{"formula": "BaCdCu₂O₄", "sg": "Cmmm, orthorhombic", "xc": "DFT (LDA)", "D(E) averaged from about 0.4 eV below to about 0.4 eV above EF [states/eV per atom]": 0.345}
{"formula": "Sr2ZnSi3", "sg": "Cm", "case": "on the lattice of Sr2ZnAl3", "xc": "DFT-HSE06", "remark": "doubtful: a control may not isolate what it is meant to, or may not be quite as described", "D(E) averaged from about 0.2 eV below to about 0.2 eV above EF [states/eV per atom]": 0.335}
{"formula": "Ti₄GaGe", "sg": "P4/mmm, tetragonal", "xc": "DFT-HSE06", "calculated band gap [eV]": 0.00}
{"formula": "Mg2CuGaSe4", "sg": "I-42m", "case": "+1.6% uniaxial strain along [110]", "xc": "PET-OMat-S (machine-learned potential)", "energy difference ΔE with respect to the unstrained lattice [meV atom⁻¹]": 1.176, "σ_uniaxial (tensile > 0) [GPa]": 0.925}
{"formula": "RuAgGaAl", "sg": "F4̄3m, cubic", "xc": "HSE03", "volume per atom [Å³ per atom]": 14.6}
{"formula": "Al₂TaC₃", "sg": "P3̄m1, trigonal", "case": "-2% isotropic strain within the (101̄0) plane", "xc": "MACE-MPA-0 (machine-learned potential)", "remark": "without LO-TO splitting", "highest phonon wavenumber at q = 0 (without LO–TO splitting) [cm⁻¹]": 610}
{"formula": "NbTeSe₄", "sg": "C2/c, monoclinic", "xc": "rVV10", "E_form [eV per atom]": -0.31}
{"formula": "ScNbCo4", "sg": "F-43m", "xc": "DFT-r2SCAN", "frequency of the lowest Γ-point optical mode (negative values denote imaginary frequencies) [cm⁻¹]": 86.31}
{"formula": "Sb₂SSeTe", "sg": "P2₁/m, monoclinic", "case": "+1% isotropic strain within the (010) plane", "xc": "MACE-MPA-0+D3(BJ) (machine-learned potential)", "energy difference ΔE with respect to the unstrained lattice [meV atom⁻¹]": 0.985, "avg. in-plane stress (+ = tension) [GPa]": 0.551}
{"formula": "Si₂GeC", "sg": "Cm, monoclinic", "xc": "DFT-r2SCAN", "crystallographic density Dx [g/cc]": 4.294, "mean NN distance [Å]": 1.967, "length of lattice vector a [Å]": 5.424, "lattice parameter b [Å]": 4.564, "lattice parameter c [Å]": 4.749, "conventional unit-cell parameter β [degrees]": 112.1}
{"formula": "HfVAl₂", "sg": "P4/mmm, tetragonal", "xc": "DFT-HSE06", "volume per atom [Å³ per atom]": 16.3}
{"formula": "BaAuSn", "sg": "P6₃/mmc, hexagonal", "xc": "HSEsol", "frequency of the lowest Γ-point optical mode (negative values denote imaginary frequencies) [cm⁻¹]": 35.05}